Computed values

RPBE run on Hf2CoAl3 [P6_3/mmc, No. 194], (10-10) face finished: DFT (RPBE) adsorption energy for Cl* = -2.129 eV
RPBE run on ordered Zr0.5Ti0.5Si [Pmn2_1, No. 31], (011) face, slab: large finished: DFT (RPBE) adsorption energy for Cl* = -2.996 eV
RPBE run on Ti6NbRh5 [Immm, No. 71], (001) face finished: DFT (RPBE) adsorption energy for Cl* = -2.003 eV
RPBE run on Cu2TiGa [Fm-3m], (110) surface, slab: large finished: DFT (RPBE) adsorption energy for Cl* = -1.83 eV, RPBE adsorption energy of OH = -1.21 eV, RPBE adsorption energy of Cl relative to that of OH = -0.622 eV
RPBE run on ScNi3Zn9 [C2/m, No. 12], (11-1) face, slab: large finished: DFT (RPBE) adsorption energy for Cl* = -1.94 eV, RPBE adsorption energy of OH = -1.31 eV, RPBE adsorption energy of Cl relative to that of OH = -0.626 eV
RPBE run on ScCo2Si2 [I4/mmm], (103) surface, slab: large finished: DFT (RPBE) adsorption energy for Cl* = -1.43 eV, RPBE adsorption energy of OH = -1.18 eV, RPBE adsorption energy of Cl relative to that of OH = -0.251 eV
RPBE run on Ti3Cu4Al2 [Cmcm, No. 63], (001) face, slab: large finished: DFT (RPBE) adsorption energy for Cl* = -1.772 eV
RPBE run on BaIr2O6 [R3, No. 146], (10-11) face finished: DFT (RPBE) adsorption energy for Cl* = -0.68 eV
RPBE run on Ni5O4(AsO4)2 [C2/m], (010) surface (remark: relaxed again to a volume 10% larger than its try's) finished: DFT (RPBE) adsorption energy for Cl* = -0.28 eV
RPBE run on Zr6Ti4Al3Sb3 [P-62m, No. 189], (0001) face finished: DFT (RPBE) adsorption energy for Cl* = -2.588 eV
RPBE run on copper bismuthate [P4/ncc, No. 130], (001) face (remark: relaxed again to a volume 9% larger than its try's) finished: DFT (RPBE) adsorption energy for Cl* = 0.00 eV
RPBE run on Mg3Rh3Ga [I4mm, No. 107], (001) face finished: DFT (RPBE) adsorption energy for Cl* = -1.69 eV
RPBE run on CaNi2Ge2 [I4/mmm, No. 139], (001) face, slab: large finished: DFT (RPBE) adsorption energy for Cl* = -2.49 eV, RPBE adsorption energy of OH = -1.40 eV, RPBE adsorption energy of Cl relative to that of OH = -1.09 eV
RPBE run on Ti5Al2C3 MAX phase, (0001) face finished: DFT (RPBE) adsorption energy for Cl* = -2.913 eV
RPBE run on LiGdCu2As2 [P-3m1, No. 164], (0001) face, slab: large finished: DFT (RPBE) adsorption energy for Cl* = -1.45 eV
RPBE run on Ti3Tc2Tl [P4/mmm, No. 123], (001) face finished: DFT (RPBE) adsorption energy for Cl* = -2.16 eV, RPBE adsorption energy of OH = -1.55 eV, RPBE adsorption energy of Cl relative to that of OH = -0.601 eV
RPBE run on ThCo2Al5 [Immm, No. 71], (103) face finished: DFT (RPBE) adsorption energy for Cl* = -1.496 eV